Computed values

crystal	symmetry	system	theory	result
BaO6SrZr2	Cmcm	-0.8% biaxial strain in the (001) plane	DFT-r2SCAN	lattice constant a 8.236 Å; length of lattice vector b 8.299 Å; c 8.358 Å; D_calc 5.853 g/cm³; average distance from each atom to its closest neighbor 2.216 Å; d_min(O–first shell) 2.084 Å
C4GeSi3	Cm	+2% biaxial strain in the (001) plane	GFN1-xTB (tight binding)	DOS within ~0.2 eV of EF 0.169 states/eV per atom; ΔE vs. the undeformed cell 8.361 meV per atom; half-trace of the in-plane stress tensor (compression negative) 5.543 GPa
wurtzite GeSi	P63mc	-	DFT-HSE06	theoretical min. direct gap 1.151 eV
AlAs2Ga2N	Pm	-	DFT-r2SCAN	atomic volume 18.2 Å³ per atom